First-principles data

KNaTeBr6 (P312, #149) | r²SCAN+rVV10 | mean Bader charge (K): 0.86 e | mean Bader charge (Na): 0.87 e | mean Bader charge (Te): 1.47 e | mean Bader charge (Br): -0.53 e
CeAuGe (P63mc) | hybrid DFT (HSE06) | computed band gap: 0.0 eV
Mg2Au5Ga (Pbam, #55) | DFT (r2SCAN) | permittivity at 633 nm (ε1): -21 | permittivity at 633 nm (ε2): 16
InGaNpCl6 (P42nm), 237Np Mössbauer spectrum | DFT (r2SCAN) | isomer shift against NpAl2 (Np): -3 mm/s
glaserite-type K3TmV2O8 | DFT (r2SCAN) | hole mass (in the ab plane): 3.1 m_e | hole mass (along c): 3.5 m_e
Au3GaAl (Pmmn, #59) | DFT (r2SCAN) | electrons per atom (filled shells, Au 5d): 9.6 | band centre from the Fermi level (filled shells, Au 5d): -5.25 eV | electrons per atom (filled shells, Ga 4s): 1.5 | band centre from the Fermi level (filled shells, Ga 4s): -6.40 eV | electrons per atom (filled shells, Ga 4p): 2.3 | band centre from the Fermi level (filled shells, Ga 4p): -3.96 eV
C10H6B2N4F4 (C2/m, #12) | r²SCAN+rVV10 | electrons per atom (filled shells, C 2p): 2.8 | band centre from the valence band top (filled shells, C 2p): -4.40 eV | electrons per atom (filled shells, H 1s): 0.7 | band centre from the valence band top (filled shells, H 1s): -7.03 eV | electrons per atom (filled shells, B 2p): 1.1 | band centre from the valence band top (filled shells, B 2p): -7.08 eV
AgCuRuO4 (Imma, #74) | DFT (r2SCAN) | log moment slope with log volume: 0.41 | hydrostatic bulk modulus: 127 GPa